First-principles data

| Crystal | Symmetry | Theory | Result |
|---|---|---|---|
| Li3Cr2TiO6 | P-1 | r2SCAN+U | field gradient Vzz (Cr) 0.29 ×10²¹ V/m²; field gradient's asymmetry (Cr) 0.61; quadrupole coupling size (Cr) 1.07 MHz; highest NQR line (Cr) 0.566 MHz; field gradient Vzz (Ti) 5.68 ×10²¹ V/m²; field gradient's asymmetry (Ti) 0.35 |
| C12H38CuN16O12 | #2 | r2SCAN+rVV10 | field gradient Vzz (Cu) -1.76 ×10²¹ V/m²; field gradient's asymmetry (Cu) 0.13; quadrupole coupling size (Cu) 9.38 MHz; highest NQR line (Cu) 4.70 MHz |
| C11H10BF2IN2 | #2 | r2SCAN+rVV10 | field gradient Vzz (B) 0.22 ×10²¹ V/m²; field gradient's asymmetry (B) 0.91; quadrupole coupling size (B) 0.217 MHz; highest NQR line (B) 0.123 MHz; field gradient Vzz (I) 110 ×10²¹ V/m²; field gradient's asymmetry (I) 0.04 |
| ScNdGe | #139 | r²SCAN | field gradient Vzz (Sc) 1.21 ×10²¹ V/m²; field gradient's asymmetry (Sc) 0.92; quadrupole coupling size (Sc) 6.41 MHz; highest NQR line (Sc) 1.25 MHz; field gradient Vzz (Ge) -0.78 ×10²¹ V/m²; field gradient's asymmetry (Ge) 0.00 |